Compound  System  Functional  Mean Ga–O_ligand bond distance [Å]  Average Ga–OH bond length [Å]  Average Ga–Ow bond distance [Å]  Number of solute–outer water hydrogen bonds with the solute as donor  nHB accepted from outer-shell waters
[Ga(H3SiO4)(OH)(H2O)4]⁺ in aqueous solution  octahedral, singlet, ligand bound by 1 O, protonated at O ×3; ligand, in any protonation state: silicate  B3LYP-D4/C-PCM with 12 explicit outer waters  1.924  1.909  2.063  10  4
[Ga(HO2)(OH)(H2O)4]⁺ in aqueous solution  octahedral, singlet, ligand bound by 1 O, protonated at O; ligand, in any protonation state: peroxide  B3LYP-D4/C-PCM with 12 explicit outer waters  1.986  1.897  2.054  9  4